Computed values

Zr₂VAl₃ (No. 166) (spin polarization neglected) was studied in HSE06 (remark: doubtful: it includes the strain energy of another functional's geometry), where its energy relative to the ferromagnetic start equals 292.0 meV per V atom.
Within r2SCAN, La₂Co₄SiGeN₂ (No. 38) (ferromagnetically ordered) is found to have a calculated band gap of 0.00 eV.
Within r2SCAN, NbCrN (P4/nmm) (+0.5% uniaxial strain along [110]) is found to have a density of states within about 0.2 eV of the Fermi level of 0.368 states/eV per atom, an energy relative to the unstrained cell of 0.521 meV/atom and a uniaxial stress, positive in tension of 3.137 GPa.
Within r2SCAN, CaTiNb2O8 (I-4m2) is found to have a hole mass (harmonic mean over directions) of 1.512 m_e and a median energy of the optical transitions of 6.714 eV.
MnFe₃B₄ (No. 25) was studied in r2SCAN, where its volume equals 8.2 Å³/atom.
Within MACE-MPA-0 (machine-learned potential), NbV₃Mo₂Si₂ (No. 25) (uniaxial strain ∥ [010]: +1%) is found to have a volume of 14.5 Å³/atom.
Within HSE06, CsTmO₂ (No. 166) is found to have a density of states within about 0.2 eV of the Fermi level of 0.805 states/eV per atom, a spin polarisation near the Fermi level of -100 % and a largest spin moment on one atom of 1.944 μB.
ZrGe (Pnma) was studied in LDA, where its density of states within about 0.2 eV of the Fermi level equals 0.254 states/eV per atom.
V₅Pd (No. 123) (under biaxial strain of -0.8% in the (001) plane) was studied in r2SCAN, where its density of states within about 0.2 eV of the Fermi level equals 1.016 states/eV per atom, its energy relative to the unstrained cell equals 1.708 meV/atom and its mean in-plane stress, positive in tension equals -2.405 GPa.
Within PBEsol, Mn₃Si (No. 223) (remark: doubtful) is found to have a density of states within about 0.2 eV of the Fermi level of 1.390 states/eV per atom.
Within MS0, BaVAsO₆ (No. 162) is found to have a hole mass (harmonic mean over directions) of 1.490 m_e and an energy relative to the P312 order of -17.91 meV/atom.
In the lab, PbCO3 (Pnma) at ambient pressure shows a band gap of 4.4 eV. PbCO₃ (No. 59) (P = 2 GPa) was studied in HSE06, where its calculated band gap equals 4.88 eV.
Nb3SbC (Cmcm) was studied in LDA, where its density of states within about 0.2 eV of the Fermi level equals 0.579 states/eV per atom.
Sr₃BiO₆ (No. 148) (uniaxial strain ∥ [0001]: -0.5%) was studied in PBEsol (remark: doubtful: the average over energy may be far from the value at the Fermi level itself, and can even change the other way), where its density of states within about 0.2 eV of the Fermi level equals 1.152 states/eV per atom.
CoVO4 (P2/c) was studied in PBEsol, where its volume equals 8.9 Å³/atom.
In experiments on HgS (P3221), a = 4.146, c = 9.494 Å (α, cinnabar) and the density is 8.1 g/cm³ (trigonal, red, 293 K). cinnabar (HgS) (P3221) was studied in r2SCAN+D3(BJ), where its lattice constant c equals 9.557 Å, its density equals 7.998 g/cm³, its mean distance to the nearest neighbour equals 2.388 Å and its shortest distance from Hg to another atom equals 2.388 Å.
L12 PtNi₃ (No. 221) was studied in r2SCAN (remark: doubtful: the cells may be in different spin or electronic states, so their differences needn't come from the stated change), where its density of states within about 0.2 eV of the Fermi level equals 1.249 states/eV per atom, its mean Fermi velocity equals 2.936 10⁵ m/s and its spin polarisation near the Fermi level equals -75.04 %.
C₃₈H₂₂ (No. 14) was studied in MS1 (remark: doubtful), where its hole mass (harmonic mean over directions) equals 3.886 m_e.
Within LDA, TaMnSe₅ (No. 11) (spin polarization neglected) (remark: doubtful: it includes the strain energy of another functional's geometry) is found to have an energy relative to the ferromagnetic start of -348.8 meV per Mn atom.
Eu₂In₆Cd (No. 164) was studied in PBEsol, where its transverse speed of sound in a polycrystal equals 1.441 km/s and its elastic Debye temperature equals 163.3 K.
Within MACE-MPA-0 (machine-learned potential), YGa₃ (No. 221) is found to have a highest zone-centre vibration of the computed cell of 198.8 cm⁻¹.
ZrWMn₄ (No. 216) was studied in HSE06, where its calculated band gap equals 0.00 eV.
Within PBEsol, Ba₂TlPCl₂ (No. 187) (under biaxial strain of +4.5% in the (0001) plane) is found to have an electron effective mass of 0.30 m_e.
Zr7Cr6 (R-3m) was studied in MACE-MPA-0 (machine-learned potential), where its lowest optical phonon at the zone centre (negative if imaginary) equals 49.62 cm⁻¹.
Ir₃Al (No. 140) (under biaxial strain of -1% in the (001) plane) was studied in PBEsol, where its density of states within about 0.2 eV of the Fermi level equals 0.744 states/eV per atom, its energy relative to the unstrained cell equals 4.023 meV/atom and its mean in-plane stress, positive in tension equals -5.041 GPa.
Pt₃AgGa₂ (No. 123) was studied in r2SCAN, where its formation energy equals -0.46 eV/atom.
Within LDA, TiMnAs (No. 189) (moments aligned in the same direction) is found to have a volume of 13.1 Å³/atom.
CsRbHg₄As₂ (No. 25) was studied in PBEsol0 (remark: doubtful), where its calculated band gap equals 0.20 eV.
YPtAlGe (No. 63) was studied in PET-OMAD-S (machine-learned potential), where its volume equals 18.9 Å³/atom.
Within MACE-MPA-0 (machine-learned potential), CoCuNi₄Al₈ (No. 10) is found to have a bulk modulus of 141 GPa.
Be₂Ge₂PSbAs₂ (No. 6) (P1-ordered, unlike-pair fraction 50%) was studied in HSE06 (remark: doubtful: it includes the strain energy of another functional's geometry), where its energy relative to the C2 order equals 65.29 meV/atom.
TaAsP (P2/c) was studied in r2SCAN, where its volume equals 17.0 Å³/atom.